We ran r2SCAN on the point defect Feᵢ in rhombohedral barium metatitanate (space group R3m) (remark: a lower state may be missing) and found that its local magnetic moment on the Fe atom in charge state +2, within its PAW sphere is 1.94 Bohr magnetons and its local magnetic moment on the Fe atom in charge state +1, within its PAW sphere is 1.26 Bohr magnetons.
We ran r2SCAN on the point defect Fe(Sc) in C-type scandium sesquioxide (on the 8a site with 6 O neighbours at a mean 2.12 Å) and found that its local magnetic moment on the Fe atom in charge state +1, within its PAW sphere is 3.45 Bohr magnetons, its local magnetic moment on the Fe atom in charge state 0, within its PAW sphere is 4.13 Bohr magnetons, its local magnetic moment on the Fe atom in charge state -1, within its PAW sphere is 3.64 Bohr magnetons and its local magnetic moment on the Fe atom in charge state -2, within its PAW sphere is 3.30 Bohr magnetons.